Simulation summary

rev-vdW-DF2 run on subsurface interstitial C under the Al/Rh-terminated RhAl(110) surface, 1.3 C atoms/nm², most stable site up to 2.15 Å deep finished: vibrational frequency of C in the fixed host (lowest of three modes) = 430 cm⁻¹, vibrational frequency of C in the fixed host (middle of three modes) = 491 cm⁻¹, vibrational frequency of C in the fixed host (highest of three modes) = 612 cm⁻¹
rev-vdW-DF2 run on atomic C on the Si-terminated C54-TiSi2(111) surface, axes a < b < c, 1.5 C atoms/nm², most stable site (remark: the clean surface is partly reconstructed; a host atom moved far off its site) finished: vibrational frequency of C in the fixed host (lowest of three modes) = 379 cm⁻¹, vibrational frequency of C in the fixed host (middle of three modes) = 553 cm⁻¹, vibrational frequency of C in the fixed host (highest of three modes) = 713 cm⁻¹
rev-vdW-DF2 run on C adatom on the Si-terminated NiSi2(111) surface, 2.0 C/nm², most stable site finished: vibrational frequency of C in the fixed host (lowest of three modes) = 498 cm⁻¹, vibrational frequency of C in the fixed host (middle of three modes) = 508 cm⁻¹, vibrational frequency of C in the fixed host (highest of three modes) = 511 cm⁻¹
rev-vdW-DF2 run on transition state for diffusion of C into the Si-terminated tetragonal WSi2(112) surface, carbon coverage 1.2 nm⁻², connecting the most favorable sites at most 2.15 Å and 2.15–4.3 Å beneath the surface (remark: the saddle leads to a state with a displaced host atom) finished: vibrational frequency of C in the fixed host (lower of two modes across the path) = 376 cm⁻¹, vibrational frequency of C in the fixed host (higher of two modes across the path) = 468 cm⁻¹
r2SCAN meta-GGA run on an extra C atom in amorphous TiSi, in one cell, at the most stable site, with nearby atoms Si 1.88, Ti 2.04, Ti 2.12, Ti 2.14, Ti 2.20, Ti 2.35 Å away (remark: a learned potential made the glass) finished: vibrational frequency of C in the fixed host (lowest of three modes) = 451 cm⁻¹, vibrational frequency of C in the fixed host (middle of three modes) = 620 cm⁻¹, vibrational frequency of C in the fixed host (highest of three modes) = 670 cm⁻¹
r2SCAN meta-GGA run on one additional C atom incorporated in an amorphous Ti42Si8N50 matrix, in one cell, at the most stable site, with nearby atoms Si 1.84, Si 1.91, Ti 2.16, Ti 2.28, Ti 2.31, Ti 2.39 Å away (remark: a learned potential made the glass) finished: vibrational frequency of C in the fixed host (lowest of three modes) = 446 cm⁻¹, vibrational frequency of C in the fixed host (middle of three modes) = 587 cm⁻¹, vibrational frequency of C in the fixed host (highest of three modes) = 736 cm⁻¹
rev-vdW-DF2 run on carbon interstitial in the subsurface region of TaSi2(10-12) (Si-terminated), areal carbon concentration 1.0 nm⁻², lowest-energy configuration with the atom in the first 2.15 Å below the surface finished: vibrational frequency of C in the fixed host (lowest of three modes) = 336 cm⁻¹, vibrational frequency of C in the fixed host (middle of three modes) = 478 cm⁻¹, vibrational frequency of C in the fixed host (highest of three modes) = 805 cm⁻¹
rev-vdW-DF2 run on carbon interstitial in the subsurface region of NbSi2(10-12) (Si-terminated), C areal density 1.0 nm⁻², energetically preferred site between 2.15 and 4.3 Å deep finished: vibrational frequency of C in the fixed host (lowest of three modes) = 358 cm⁻¹, vibrational frequency of C in the fixed host (middle of three modes) = 421 cm⁻¹, vibrational frequency of C in the fixed host (highest of three modes) = 526 cm⁻¹